First-principles data

formula, space group, system, theory, remark, result
Ga4NPAs2, Amm2, -, SCAN, doubtful, density of states within about 0.4 eV of the Fermi level 0.085 states/eV per atom
ordered Hf0.5Zr0.5N, P-6m2, "(0001) biaxial strain, ε = -1.5%", PBE, -, "density of states within about 0.4 eV of the Fermi level 0.279 states/eV per atom; energy relative to the unstrained cell 10.16 meV/atom; mean in-plane stress, positive in tension -9.217 GPa"
hexagonal NiMg2, -, -, LDA, -, density of states within about 0.4 eV of the Fermi level 0.488 states/eV per atom
Co4VSi10, I4/mmm, -, PBE, -, density of states within about 0.4 eV of the Fermi level 0.404 states/eV per atom; spin polarisation near the Fermi level 7.51 %
Y5Si3, P63/mcm, -1% uniaxial strain parallel to [0001], LDA, -, density of states within about 0.4 eV of the Fermi level 0.686 states/eV per atom
Ta2Nb3MoC6, P3m1, -3% biaxial strain in the (11-20) plane, PW91, -, density of states within about 0.4 eV of the Fermi level 0.363 states/eV per atom
Nb3CN2, C2/m, "(001) biaxial strain, ε = -2.25%", rSCAN, -, "density of states within about 0.4 eV of the Fermi level 0.415 states/eV per atom; energy relative to the unstrained cell 17.66 meV/atom; mean in-plane stress, positive in tension -10.93 GPa"
PbSi2C2Sn, P3m1, -1.2% uniaxial strain along [0001], LDA, doubtful, density of states within about 0.4 eV of the Fermi level 0.259 states/eV per atom